* Si(110) with a full monolayer of H in on-top sites, band of the symmetric Si-C stretch of CH3 bonded to Si (one mode per cell) at the reacting site after the step Si-H* + SiMe3(NMe2) → Si-SiMe3* + HNMe2, cell area 1.3 nm²: PBEsol (remark: not checked against measurements; the product may have lower forms; rough, from few k-points) IR band intensity per simulation cell (sum over both field directions parallel to the surface) 19 km/mol
* α-cristobalite SiO2(101) slab bearing 4.9 single silanols (≡Si-OH) per square nanometer of surface, band of the bend of CH bonded to two C and Ru (mixed with the C-C stretch of CH bonded to two C and Ru; the 3rd highest in wavenumber of 5 such; 2 modes per cell) at the reacting site after the step O-H* + RuCp2 → O-Ru(C5H5)* + CpH, cell area 1.6 nm²: r2SCAN+rVV10 (remark: not checked against measurements; the product may have lower forms) absolute IR intensity A per cell (E-field perpendicular to the surface) 3.2 km/mol